tetragonal Hf₂CN(110) in P4/nmm, #129, 6.8 Å film
functional: mBEEF
mean density of states in a window of roughly ±0.2 eV centred on E_F: 0.203 states/eV per atom